[HISS] V_O + S near the interface of a-SiO2 on a-InGaZnO4 (model 2), a-SiO2 side of interface 1, d = 1.7 Å (remark: one site in one model; the same calculation in HSE06 missed its lab check): Et − Ev (+2/0), a-InGaZnO4 = 1.89 eV